CdSiN2 [I-42d], biaxial ε∥ = -2.4%, (001) plane by SOGGA (remark: without LO-TO splitting) => highest Γ-point phonon frequency 920 cm⁻¹
GeS2 [Pna2_1] by r2SCAN (remark: without LO-TO splitting) => highest Γ-point phonon frequency 420 cm⁻¹
Ti2Ir [I4/mmm] by HSE06 (remark: without LO-TO splitting) => highest Γ-point phonon frequency 394 cm⁻¹
K2Cd2SSe2 [C2/m] by r2SCAN (remark: without LO-TO splitting) => highest Γ-point phonon frequency 337 cm⁻¹
Ti3Ru [Immm] by HSE06 (remark: without LO-TO splitting) => highest Γ-point phonon frequency 288 cm⁻¹
ZrAgAl2 [P4/mmm] by optB88-vdW (remark: without LO-TO splitting) => highest Γ-point phonon frequency 294 cm⁻¹
Pb2CdSnTe4 [P4mm] by PBEsol (remark: without LO-TO splitting) => highest Γ-point phonon frequency 118 cm⁻¹
CsK2F3 [P-3m1] by r2SCAN (remark: without LO-TO splitting) => highest Γ-point phonon frequency 277 cm⁻¹
TiAl2 [Cmmm], shear strain of +6.75% between the [100] and [001] directions by r2SCAN (remark: without LO-TO splitting) => highest Γ-point phonon frequency 398 cm⁻¹
CaTiN2 [Pmmn] by r2SCAN (remark: without LO-TO splitting) => highest Γ-point phonon frequency 846 cm⁻¹
HfNi6Sn [P-6m2] by PBEsol (remark: without LO-TO splitting) => highest Γ-point phonon frequency 267 cm⁻¹
Pd2B [Pnnm] by HSEsol (remark: without LO-TO splitting) => highest Γ-point phonon frequency 592 cm⁻¹
CsRb2VO4 [I-42m], at 2.5 gigapascals by r2SCAN (remark: without LO-TO splitting) => highest Γ-point phonon frequency 840 cm⁻¹
Cu2HgSiS4 [I-42m] by r2SCAN (remark: without LO-TO splitting) => highest Γ-point phonon frequency 504 cm⁻¹
In2AlSbAs2 [Cm] by r2SCAN (remark: without LO-TO splitting) => highest Γ-point phonon frequency 341 cm⁻¹
Mo6B3C [Amm2], biaxial ε∥ = -0.5%, (001) plane by PBEsol (remark: without LO-TO splitting) => highest Γ-point phonon frequency 586 cm⁻¹
ScPdAg [Cmcm], +1.5% shear strain between [010] and [100] by PBEsol (remark: without LO-TO splitting) => highest Γ-point phonon frequency 248 cm⁻¹
CsKPbF6 [P3m1] by PBEsol (remark: without LO-TO splitting) => highest Γ-point phonon frequency 489 cm⁻¹
Co3Al2Ge2 [Immm], on the lattice of Co3Ga2Ge2 by PBEsol (remark: without LO-TO splitting) => highest Γ-point phonon frequency 378 cm⁻¹
MgZn3S2Se2 [Amm2] by r2SCAN (remark: without LO-TO splitting) => highest Γ-point phonon frequency 354 cm⁻¹
WGe2 [I4/mmm], +0.75% uniaxial deformation along [100] by PET-OMAD-S (machine-learned potential) (remark: without LO-TO splitting) => highest Γ-point phonon frequency 259 cm⁻¹
IrPtNi2Ge2 [P4mm] by PBEsol (remark: without LO-TO splitting) => highest Γ-point phonon frequency 291 cm⁻¹
Si2I [R-3m] by r²SCAN+rVV10 (remark: without LO-TO splitting) => highest Γ-point phonon frequency 499 cm⁻¹
Sc3NiCu2 [Cmmm], biaxial ε∥ = +3%, (001) plane by r2SCAN (remark: without LO-TO splitting) => highest Γ-point phonon frequency 223 cm⁻¹
LuSBr [Pmmn], at the lattice parameters of TbSBr by rVV10 (remark: without LO-TO splitting) => highest Γ-point phonon frequency 283 cm⁻¹
ordered W0.75Mo0.25Ta2 [Immm], at 4 gigapascals by EAM (force field) (remark: without LO-TO splitting) => highest Γ-point phonon frequency 215 cm⁻¹
Pb4MgSe5 [R-3m] by r2SCAN (remark: without LO-TO splitting) => highest Γ-point phonon frequency 233 cm⁻¹
InAl4N3As2 [I-4m2] by PET-OMAD-S (machine-learned potential) (remark: without LO-TO splitting) => highest Γ-point phonon frequency 615 cm⁻¹
CuInSnTe3Se [P1] by PET-OMAD-S (machine-learned potential) (remark: without LO-TO splitting) => highest Γ-point phonon frequency 200 cm⁻¹
C2ClNO [P-1], at 3 gigapascals by rVV10 (remark: without LO-TO splitting) => highest Γ-point phonon frequency 2230 cm⁻¹
V2MoRu [Fm-3m] by HSE06 (remark: without LO-TO splitting) => highest Γ-point phonon frequency 262 cm⁻¹
Cu2HgPbS4 [I-42m], biaxial ε∥ = +1%, (001) plane by r2SCAN (remark: without LO-TO splitting) => highest Γ-point phonon frequency 295 cm⁻¹